ordered Hf0.5Ti1.5SiC3 in P3m1, No. 156, Ta incorporated on the Hf sublattice, 1 in every 4 substituted
functional: r2SCAN+D3(BJ)-ATM
total spin magnetic moment of the cell: 1 μB
maximum local spin moment: 0.055 μB

Fr2TaSCl5 in I4mm, No. 107, neutral Cl interstitial, 36-site supercell
functional: PBEsol
total spin magnetic moment of the cell: 1 μB
maximum local spin moment: 0.471 μB

ordered CdSe0.75Te0.25 in P3m1, No. 156, Bi incorporated on the Se sublattice (site 1 of 6), 1 in every 18 substituted
functional: LDA
remark: doubtful
total spin magnetic moment of the cell: 0.433 μB
maximum local spin moment: 0.200 μB

InAlPSb in R3m, Mg substituting for In (next to 4 Sb), 1 in 8
functional: MS1
remark: doubtful
total spin magnetic moment of the cell: 0.465 μB
maximum local spin moment: 0.030 μB

ordered Ga0.75Al0.25P0.75Sb0.25 in P3m1, No. 156, Zn incorporated on the Al sublattice (next to 3 P and 1 Sb), 1 in every 6 substituted
functional: optPBE-vdW
remark: doubtful
total spin magnetic moment of the cell: 0.244 μB
maximum local spin moment: 0.028 μB

ordered MoS0.25Se0.5Te1.25 in Cm, No. 8, N incorporated on the Se sublattice (site 2 of 2), 1 in every 4 substituted
functional: r2SCAN+rVV10
remark: doubtful
total spin magnetic moment of the cell: 0.125 μB
maximum local spin moment: 0.025 μB

Ba2CuBiO6 in I4/mmm, Cd substituting for Cu, 1 in 4
functional: PBEsol
remark: doubtful: the moment doesn't fit the electron count, so bands are partly filled on this k-mesh
total spin magnetic moment of the cell: 0.706 μB
maximum local spin moment: 0.239 μB

Co2P2O7 in P2_1/c, No. 14, neutral O monovacancy (site 4 of 4), 44-site supercell
functional: r2SCAN+rVV10
remark: not the ground state
total spin magnetic moment of the cell: 24 μB
maximum local spin moment: 2.675 μB